crystal  system  functional  remark  result
dimerized Si(100) slab (2×1 reconstruction, one terminal H per dimer atom)  band of the O-C stretch of CH3 bonded to O (mixed with the C-C stretch of CH2 bonded to C and Si; 3 modes per cell) at the reacting site after the step Si-H* + Si(nPr)(OMe)3 → Si-Si(nPr)(OMe)2* + MeOH, in-plane cell area of 1.2 nm²  r2SCAN+rVV10  not checked against measurements; the product may have lower forms  IR intensity per cell with the field normal to the surface 43 km/mol
Ru(0001), with a quarter layer of O in hcp hollows (2×2)  band of the C-C stretch of CH3 bonded to C (2 modes per cell) at the reacting site after the step ZnEt2 → ZnEt* + Et*, 1.0 nm² cell  PBEsol  not checked against measurements; the product may have lower forms  IR intensity per cell with the field normal to the surface 0.2 km/mol
α-cristobalite SiO2(101) with 4.9 single silanols per nm²  band of the bend of CH bonded to two C (mixed with the C-C stretch of CH bonded to two C; the highest in wavenumber of 8 such; one mode per cell) at the reacting site after the step O-H* + SiPh(OMe)3 → O-SiPh(OMe)2* + MeOH, 1.6 nm² cell  PBEsol  not checked against measurements; another conformer than in r2SCAN+rVV10; the product may have lower forms; rough, from few k-points  in-plane IR intensity per cell (x + y) 7.9 km/mol
(2×1)-reconstructed Ge(100) surface with each dimer capped by one SH and one H and all SH on the same side of the row  band of the symmetric C-H stretch of CH3 bonded to Si (3 modes per cell) at the reacting site after the step S-H* + SiMe3(NMe2) → S-SiMe3* + HNMe2, in-plane cell area of 1.3 nm²  r2SCAN+rVV10  not checked against measurements; the product may have lower forms  IR intensity per cell with the field normal to the surface 4.5 km/mol
aminated monoclinic HfO₂(001) with 3.8 bridging NH₂ and 3.8 bridging OH per square nanometre  band of the symmetric N-H stretch of weakly hydrogen-bonded NH2 bonded to two Hf (one mode per cell) at the reacting site after the step N-H* + MoO2Cl2 → N-MoO2Cl* + HCl, in-plane cell area of 1.1 nm²  rev-vdW-DF2  not checked against measurements; the product may have lower forms  IR intensity per cell with the field normal to the surface 8.7 km/mol
bare Rh(111)  band of the symmetric Ti-Cl stretch of Cl bonded to Rh and Ti (mixed with the Rh-Cl stretch of Cl bonded to Rh and Ti; one mode per cell) at the reacting site after the step TiCl4 → TiCl3* + Cl*, 1.0 nm² cell  r2SCAN+rVV10  not checked against measurements; the product may have lower forms  IR intensity per cell with the field normal to the surface 15 km/mol
β-Si3N4(0001) with 6.0 NH2 and 6.0 NH per nm²  band of the C-H stretch of CH bonded to two C and Ru (the lower in wavenumber of 2 such; 2 modes per cell) at the reacting site after the step Ru(chd)(CO)3 → Ru(chd)(CO)2* + CO (chd = 1,3-cyclohexadiene), 1.5 nm² cell  PBEsol  not checked against measurements; the product may have lower forms  IR intensity per cell with the field normal to the surface 0.3 km/mol
bare wurtzite ZnO(101̄0)  band of the antisymmetric Zn-O stretch of O bonded to Mo and three Zn (the lower in wavenumber of 2 such; one mode per cell) at the reacting site after the step MoO2Cl2 → MoO2Cl* + Cl*, in-plane cell area of 1.3 nm²  PBEsol  not checked against measurements; the product may have lower forms; less sure, as it couples to atoms that were held; rough, from few k-points  in-plane IR intensity per cell (x + y) 350 km/mol
amorphous InGaZnO₄ surface with 6.9 OH groups per nm²  band of the Si-N stretch of N bonded to two C and Si (mixed with the symmetric N-C stretch of CH3 bonded to N; one mode per cell) at the reacting site before the step O-H* + O-SiMe2(NMe2)* → (O)2SiMe2* + HNMe2 (earlier: SiMe2(NMe2)2 binds at O-H and loses NMe2 as HNMe2), in-plane cell area of 1.2 nm²  PBEsol  not checked against measurements; one small patch, and a learned potential made the glass; rough, from few k-points  in-plane IR intensity per cell (x + y) 130 km/mol
amorphous Al₂O₃ surface with 7.2 OH groups per nm²  band of the bend of OH bonded to Al (mixed with the Al-O stretch of O bonded to two Al and Hf; one mode per cell) at the reacting site after the step O-H* + HfCl4 → O-HfCl3* + HCl, in-plane cell area of 1.1 nm²  r2SCAN+rVV10  not checked against measurements; one small patch, and a learned potential made the glass; other bonds also changed, which the equation doesn't show; the product may have lower forms  IR intensity per cell with the field normal to the surface 230 km/mol
uncovered (110) face of molybdenum  band of the symmetric Mo-Si stretch of SiH bonded to three Mo (one mode per cell) at the reacting site after the step SiH3(NiPr2) → SiH3* + NiPr2*, in-plane cell area of 1.1 nm²  rev-vdW-DF2  not checked against measurements; the product may have lower forms  IR intensity per cell with the field normal to the surface 0.7 km/mol
uncovered (111) face of iridium  band of the antisymmetric C-H stretch of CH3 bonded to Ga (4 modes per cell) at the reacting site after the step GaMe3 → GaMe2* + Me*, in-plane cell area of 1.0 nm²  rev-vdW-DF2  not checked against measurements; the product may have lower forms  IR intensity per cell with the field normal to the surface 5.4 km/mol